First-principles data

Cu2O (space group Pn-3m), copper divacancy; HSE06 hybrid DFT (remark: the host may rearrange around v_Cu(0)); binding energy (positive if they attract) (v_Cu(0) + v_Cu(0) → v_Cu–v_Cu(0)) 0.19 eV
La4N2Se3 (space group C2/c), native La interstitial; HSE06 hybrid DFT (remark: further charges may be stable); transition level above valence band (+3/+2) 1.91 eV; transition level below conduction band (+3/+2) 0.48 eV; transition level above valence band (+2/0) 2.31 eV; transition level below conduction band (+2/0) 0.08 eV
rutile (O2Ti), Ga incorporated on the Ti sublattice; r2SCAN with HSE06 band edges; unpaired electrons (charge +1) 0.00; unpaired electrons (charge 0) 1; unpaired electrons (charge -1) 0.00
B4CeOs4 (space group P42/n), (100) surface, terminated by a half-occupied layer of Ce over Os; r2SCAN meta-GGA; moment within spheres of topmost atoms (Ce) 0.99 μB
rutile O2Sn (space group P42/mnm), native O interstitial, defect formation energy minimized over growth conditions; r2SCAN with HSE06 band edges; formation energy with Fermi level in mid gap 3.71 eV
CrTa3(PO4)6 (space group R3); r2SCAN+U; computed band gap 3.44 eV
CaB5O8(OH)·H2O (space group P21/c); r2SCAN+rVV10 with HSE06 band edges (remark: only lower bounds); p type limit above valence band 1.99 eV
SnS0.5Se0.5 (space group Pnma), random alloy; r2SCAN+rVV10; mean nearest neighbour distances (Sn–S) 2.64 Å; mean nearest neighbour distances (Sn–Se) 2.76 Å